Calculated properties

Q: What does hybrid DFT (HSE06) give for V_In near the Al2O3/In0.5Ga0.5As(110) interface (interface 2 (lower In0.5Ga0.5As (110) vs Al2O3), 2.6 Å into In0.5Ga0.5As, site with 4 As bonds) (remark: one site in one model; one charge is only metastable; the defect moves or rebonds away from this site; this method missed its lab check)?
A: The defect transition level (+2/+1) above EV of In0.5Ga0.5As is -0.38 eV, the energy from the +2/+1 defect transition level up to the In0.5Ga0.5As CBM is 0.89 eV, the (+2/+1) charge transition level above the a-Al2O3 VBM is 2.93 eV and the (+2/+1) charge transition level below the CBM of amorphous Al2O3 is 2.51 eV.

Q: What does TASK give for a Ga vacancy near the interface of pseudomorphic In0.5Ga0.5As on InP(001) (2.3 Å into the In0.5Ga0.5As from interface 1, at a site bonded to 4 As) (remark: one site in one model; the defect moves or rebonds away from this site; not converged with the cell's size; the same calculation in HSE06 missed its lab check)?
A: The defect transition level (+1/-2) above EV of In0.5Ga0.5As is 0.35 eV.